Calculated properties

[rVV10] wurtzite MgS in P63mc, started as Cmc21 (remark: doubtful: it includes the strain energy of another functional's geometry): relative energy (rocksalt phase = 0) = -5.33 meV/atom
[DFT (PBE)] NaCl in No. 194, input structure: wurtzite (B4): relative energy (rocksalt phase = 0) = 31.27 meV/atom
[PET-OMat-S (machine-learned potential)] KBr in No. 216: relative energy (rocksalt phase = 0) = 93.96 meV/atom
[rVV10] PbSe in Cmcm: relative energy (rocksalt phase = 0) = 54.94 meV/atom